First-principles data

orthorhombic Mn-Fe-Sn compound Mn2FeSn (Cmcm, No. 63); r²SCAN (remark: doubtful: it includes the strain energy of another functional's geometry); E_f: 0.18 eV atom⁻¹
tetragonal Rh-Pt-Zn compound Rh4Pt5Zn (P4/mmm, No. 123), (110) slab, film thickness 7.7 Å; LDA; theoretical bandgap: 0.00 eV
monoclinic Sn2Ge5C (Pm, No. 6), H_i^{×}, calculated in a cell of 32 atoms; HSE; DOS within ~0.4 eV of E_F: 0.132 states/eV per atom
SrPt2CuSi2 (P-3m1), As substituting for Si, 1 in 8; r²SCAN+SOC (remark: doubtful: it includes the strain energy of another functional's geometry); ΔE_sub: 0.42 eV
Zn5SSe3Te (R3m); GAM (remark: doubtful: it includes the strain energy of another functional's geometry); E_f: -0.48 eV atom⁻¹
rhombohedral V-Cr compound V4Cr (R-3m, No. 166), (10-11) slab, film thickness 13.8 Å; LDA (remark: doubtful: it includes the strain energy of another functional's geometry); surface energy γ: 3.20 J m⁻²
Ba4Sn3Ge9 (Cm); PET-MAD-S 1.6 (machine-learned potential); atomic volume: 26.8 A^3/atom
rhombohedral Y8GeP3S4 (R-3m, No. 166), V_P^{×}, 32-atom supercell, referenced to the pure elements; GGA-PBEsol; E_f: 3.87 eV
Th4N2Bi2SO (C222); PBE0; theoretical bandgap: 1.23 eV
Cd6STe5 (P3m1), Ag substituting for Cd (site 4 of 6), 1 in 18; PET-OMat-S (machine-learned potential); ΔE_sub: 0.97 eV
monoclinic palladium nickel germanide Pd3Ni5Ge4 (Pm, No. 6), Cu_Pd (site 1 of 3), substituted fraction x = 1/6; r²SCAN; a-axis lattice constant: 5.071 Å; cell parameter along the b axis: 3.706 Å; c: 8.224 Å; avg. dopant–NN distance (13 neighbors): 2.724 Å; volume change per atom: -1.187 %
rhombohedral V2CS (R-3m, No. 166), (11-20) slab, film thickness 9.1 Å; HISS (remark: doubtful: this k-mesh is coarse for a metal); work function Φ: 4.25 eV
hexagonal hafnium niobium cobalt antimonide Hf3Nb3CoSb2 (P-62m, No. 189); optB88-vdW; E_f: -0.24 eV atom⁻¹
tetragonal Pd-Cu-Zn-Al compound PdCuZnAl (P4mm, No. 99), (110) slab, film thickness 8.6 Å; TASK; work function Φ: 4.54 eV
tetragonal Co3Se4 (tricobalt tetraselenide) (I41/amd, No. 141); HSE (remark: doubtful: the cells may be in different spin or electronic states, so their differences needn't come from the stated change); DOS within ~0.4 eV of E_F: 0.574 states/eV per atom
Hf5VC2N4 (P3m1); GGA-PBEsol; DOS within ~0.4 eV of E_F: 0.328 states/eV per atom
tetragonal lead cadmium sulfide Pb4CdS5 (I4/m, No. 87), (001) slab, film thickness 8.8 Å; MS-PBEl; ionization potential (IP): 4.59 eV
hexagonal lanthanum palladium nickel boride LaPdNi3B (P6/mmm, No. 191), V_La^{×} (6-fold site), calculated in a cell of 36 atoms; r²SCAN; average outward displacement of the defect's nearest neighbors: -0.078 Å; maximum host-atom displacement: 1.413 Å
monoclinic Ge2VF8 (C2/m, No. 12), Vac_F^{×} (next to 1 Ge and 1 V), 33-atom supercell, referenced to the pure elements; rVV10; E_f: 3.51 eV
monoclinic Cs-Rb-Ag-Bi compound Cs3RbAg2Bi2 (Pm, No. 6), V_Bi^{×} (site 2 of 2), calculated in a cell of 32 atoms; r²SCAN; total magnetization of the cell: 1 μ_B; maximum spin magnetic moment on a single atom: 0.047 μ_B
Hf4SSe6Te (P3m1), neutral Hf vacancy (site 2 of 4), 36-atom cell; optB88-vdW; DOS within ~0.4 eV of E_F: 0.265 states/eV per atom
monoclinic Al4SeS3Te2 (Cm, No. 8); B1WC; theoretical bandgap: 3.52 eV
SrSn5Te6 (C2/m), (010) surface, 20.2 Å film; r²SCAN+rVV10; electron affinity χ: 4.40 eV
trigonal strontium yttrium sulfide SrY2S3 (P-3m1, No. 164); GGA-PBEsol; lowest optical phonon frequency at Γ (imaginary shown as negative): 107.9 cm⁻¹